First-principles data

surface dissociation step CH$_{3}$CH(CH$_{3}$)OH* + * → CH$_{3}$CH(CH$_{3}$)O* + H* on N/Ti-terminated TiN(100) / optB88-vdW//rev-vdW-DF2 (remark: not checked against measurements) / reaction energy with each species adsorbed separately: -0.37 eV
gas-phase reaction NiI2 + NH3 → NiI(NH2) + HI / ωB97M-V//PBE0-D3(BJ) (remark: not checked against measurements) / reaction enthalpy ΔH$_{r}$ at T = 298 K: 100.2 kJ/mol / ΔG$_{r}$ at 298 K and 1 bar: 95 kJ/mol / ΔG$_{r}$ at 500 K and 1 bar: 91 kJ/mol / ΔG$_{r}$ at 700 K and 1 bar: 86 kJ/mol
gaseous Fe(allyl)⁺, triplet, cation of: (allyl)iron / r²SCAN-D4//ωB97X-D3(BJ) (remark: a ground state's spin is unsure) / quintet-state electronic energy with respect to the triplet state: 0.21 eV
m-HfO$_{2}$, Ti$_\text{Hf}$ defect, charge +1, spin 1/2, about C1 symmetry, nucleus: O with 1 Ti at 1.88 Å and 2 Hf at 2.16 to 2.21 Å, 2.6 Å from the atom with the most spin / hybrid DFT (HSE06) / spin-up minus spin-down p occupation in the atom's PAW sphere: 0.074 electrons